Simulation summary

Task: estimate the r2SCAN+rVV10 result for KIrCl6 in F-43m.
Answer: Im ε_inter at ħω = 3 eV 0.35 and Im ε_inter at ħω = 5 eV 1.5